Computed values

PBE0-D3(BJ)//ωB97X-D3(BJ) run on gaseous Hf(OEt)4, name: tetraethoxohafnium (remark: not checked against measurements; the ion is at best metastable) finished: EA_adiab = -0.70 eV, VDE of the anion = 1.19 eV
HSE06 run on a Si dangling bond (backed by two N and one O) with added Br near the interface of SiO2 on Si3N4, 0.7 Å into the amorphous Si3N4 from interface 2 (remark: one site in one model; its depth differs with its charge; the site was built around H, so may be tight; a lower structure may be missing; not checked against measurements) finished: binding energy of Br relative to a free Br atom (positive if bound), Fermi level at the VBM of amorphous Si₃N₄ = 1.12 eV
LAK run on Au₂InGa₂ [P6₃/mmc, #194], after r2SCAN structural relaxation finished: ρ₀λ product along a (constant mean free path approximation) = 10.5 ×10⁻¹⁶ Ω m², product of bulk resistivity and electron mean free path for current along c, with constant mean free path = 20.4 ×10⁻¹⁶ Ω m², ρλ (constant λ, from direction-averaged σ) = 12.5 ×10⁻¹⁶ Ω m²
rev-vdW-DF2 with spin-orbit coupling run on 5-layer stack of BN in Ab Ba Ab Ba Ab stacking, site order: bottom to top, uppercase = anion (remark: not checked against measurements) finished: V_2 − V_1 (mean electrostatic potential at each layer's atoms, layers numbered from the bottom) = 28.6 mV, V_3 − V_2 (mean electrostatic potential at each layer's atoms, layers numbered from the bottom) = 1.6 mV, V_4 − V_3 (mean electrostatic potential at each layer's atoms, layers numbered from the bottom) = -1.6 mV, V_5 − V_4 (mean electrostatic potential at each layer's atoms, layers numbered from the bottom) = -28.6 mV